First-principles data

formula; system; theory; remark; result
amorphous HfO2 with 6.7 OH per nm²; "tetrakis(dimethylamido)hafnium adsorbed on a full inhibitor layer of (3-aminopropyl)triethoxysilane (bound by APTES + H* → SiC7H18NO2* + C2H6O; 1.7 per nm²), 1.19 nm² cell"; transition-state theory on HSE06-D3(BJ)//r²SCAN+rVV10; "not checked against measurements; one patch of a glass that a learned potential made; with estimated vibrations"; "Arrhenius parameter Ea of molecular desorption at 250 °C 0.85 eV; log10 of the rate constant for non-dissociative desorption in s⁻¹ at 150 °C 8.9; log10 of the rate constant for non-dissociative desorption in s⁻¹ at 250 °C 10.9; log10 of the rate constant for non-dissociative desorption in s⁻¹ at 350 °C 12.2"
clean (100)-oriented TiN surface; "reaction [C4H9S]* + AlHMe2 → Me* + [C4H9S]AlHMe (AlHMe2 = hydridodimethylaluminium) at a full inhibitor layer of butanethiol (bound by BuSH → C4H9S* + ½ H2; 5.6 per nm²), 1.78 nm² cell, gas at 10 Pa"; transition-state theory on optB88-vdW//r²SCAN+rVV10; "not checked against measurements; from a constrained structure, not a true saddle; in the adsorbed product the ligand only bridges to the surface; other bonds change too; the reference layer relaxed to a lower form; the top may be a constrained point on the way into the layer; with estimated vibrations"; decadic logarithm of the reverse reaction rate constant, k in s⁻¹, at 250 °C 8.7
clean copper (111) surface; "bis(cyclopentadienyl)dimethylhafnium adsorbed on a full inhibitor layer of acetylacetone (enol) (bound by Hacac → C5H7O2* + ½ H2; 2.7 per nm²), less one molecule per cell,, 1.48 nm² cell"; transition-state theory on r²SCAN+rVV10; "not checked against measurements; with estimated vibrations"; "Arrhenius parameter Ea of molecular desorption at 250 °C 0.91 eV; base-10 logarithm of the Arrhenius A factor for non-dissociative desorption in s⁻¹ at 250 °C 17.8; log10 of the rate constant for non-dissociative desorption in s⁻¹ at 150 °C 6.9; log10 of the rate constant for non-dissociative desorption in s⁻¹ at 250 °C 9.0; log10 of the rate constant for non-dissociative desorption in s⁻¹ at 350 °C 10.4"
bare cubic TaN(100), distorted; "reaction Ru(chd)(CO)3 → RuC9H8O3* (in which its C bonds to the surface's N; Ru(chd)(CO)3 = tricarbonyl(1,3-cyclohexadiene)ruthenium), 1.54 nm² cell"; r²SCAN+rVV10; "not checked against measurements; a structure isn't fully relaxed; the ideal slab's distortion is peculiar to this cell"; final-state energy with products adsorbed, relative to reactants at infinite separation -2.90 eV
amorphous SiO₂ surface with an OH density of 4.1 nm⁻²; "reaction [C8H17O3P]H* + MoCl5 → [C8H17O3P]MoCl4* + HCl at a full inhibitor layer of octylphosphonic acid (bound by OctPO3H2 + OH* → PC8H18O3* + H2O; 4.1 per nm²), less one molecule per cell,, 1.45 nm² cell"; optB88-vdW//r²SCAN+rVV10; "not checked against measurements; a chelated product may be lower; one patch of a glass that a learned potential made; the reference layer relaxed to a lower form; the slab has a lower form"; overall reaction energy, separated reactants to separated products 0.86 eV
clean ruthenium (0001) surface; "reaction Ru(tmm)(CO)3 → Ru(tmm)(CO)2* + CO* (Ru(tmm)(CO)3 = tricarbonyl(trimethylenemethane)ruthenium) at a full inhibitor layer of 1,2-ethanedithiol (bound by ethanedithiol → C2H5S2* + ½ H2; 3.2 per nm²), 1.57 nm² cell, gas at 10 Pa"; transition-state theory on r²SCAN+rVV10; "not checked against measurements; from a constrained structure, not a true saddle; the inhibitors move aside, over an unknown barrier; the product can fall back, so it assumes a further step that takes 1 s; the top may be a constrained point on the way into the layer; with estimated vibrations"; "log10 of the net rate per site in s⁻¹ at 150 °C, for this reaction in the absence of competing ones 1.0; log10 of the net rate per site in s⁻¹ at 250 °C, for this reaction in the absence of competing ones -1.9; log10 of the net rate per site in s⁻¹ at 350 °C, for this reaction in the absence of competing ones -3.9"
amorphous MoO3 with 4.1 OH per nm² (a model of molybdenum's native oxide); "bis(ethylcyclopentadienyl)ruthenium adsorbed on a full inhibitor layer of butylphosphonic acid (bound by BuPO3H2 + OH* → PC4H10O3* + H2O; 3.4 per nm²), 1.46 nm² cell, gas at 10 Pa"; transition-state theory on optB88-vdW//r²SCAN+rVV10; "not checked against measurements; one patch of a glass that a learned potential made; with estimated vibrations"; log10 θeq of the intact molecule at 250 °C, neglecting reactions -6.0
clean molybdenum (110) surface; "reaction C9H13O3Si* + H2 → SiPh(OMe)3 + H* at a full inhibitor layer of trimethoxy(phenyl)silane (bound by SiPh(OMe)3 → SiC9H13O3* + ½ H2; 1.3 per nm²), 1.54 nm² cell, gas at 10 Pa"; transition-state theory on r²SCAN+rVV10; "this method missed its lab check on layers' densities and losses; a barrierless path may exist"; "kB T² d ln k/dT for the reaction from the adsorbed state at 250 °C 0.34 eV; log10 of the attempt frequency for reaction from the adsorbed state in s⁻¹ at 250 °C 12.2; log10 of the forward rate constant from the adsorbed state (s⁻¹) at 250 °C 8.9; decadic logarithm of the reverse reaction rate constant, k in s⁻¹, at 250 °C 5.4; log10 of the reactive sticking probability at 250 °C -26.1"
bare W(110); "tetrakis(dimethylamido)hafnium adsorbed on a full inhibitor layer of imidazole (bound by imidazole → C3H3N2* + ½ H2; 6.1 per nm²), 1.48 nm² cell"; r²SCAN+rVV10; not checked against measurements; E_ads of the molecule (negative = bound) -0.75 eV
Si(100)-(2×1) with two H per dimer, one on each dimer atom; reaction Si-H* + Mo(NtBu)2(NMe2)2 → Si-(Mo(NtBu)2(NMe2)2·H)* (Mo(NtBu)2(NMe2)2 = bis(tert-butylimido)bis(dimethylamido)molybdenum), 2.36 nm² cell; r²SCAN+rVV10; not checked against measurements; final-state energy with products adsorbed, relative to reactants at infinite separation -0.50 eV
amorphous Si₃N₄ with 4.3 NH₂ and 4.3 NH per 100 Å² of surface; bis(1-dimethylamino-2-propoxo)nickel adsorbed, 2.33 nm² cell; transition-state theory on optB88-vdW//r²SCAN+rVV10; "not checked against measurements; a lower, reacted state exists; one patch of a glass that a learned potential made; the slab has a lower form"; "Arrhenius parameter Ea of molecular desorption at 250 °C 1.28 eV; log10 of the rate constant for non-dissociative desorption in s⁻¹ at 150 °C 3.5; log10 of the rate constant for non-dissociative desorption in s⁻¹ at 250 °C 6.4; log10 of the rate constant for non-dissociative desorption in s⁻¹ at 350 °C 8.4; log10 of the rate constant for non-dissociative desorption in s⁻¹ at 450 °C 9.8"
native W oxide modelled as amorphous WO₃ at an OH density of 4.1 nm⁻², after the reaction O-H* + MoCl₅ → O-MoCl₄* + HCl; reaction MoCl4* + H2 → MoHCl3* + HCl, 1.46 nm² cell, gas at 10 Pa; transition-state theory on r²SCAN+rVV10; "not checked against measurements; one patch of a glass that a learned potential made; the precursor's own reaction is doubtful"; "log10 of the net rate per site in s⁻¹ at 150 °C, for this reaction in the absence of competing ones -8.6; log10 of the net rate per site in s⁻¹ at 250 °C, for this reaction in the absence of competing ones -6.4; log10 of the net rate per site in s⁻¹ at 350 °C, for this reaction in the absence of competing ones -4.9; log10 of the net rate per site in s⁻¹ at 450 °C, for this reaction in the absence of competing ones -3.8"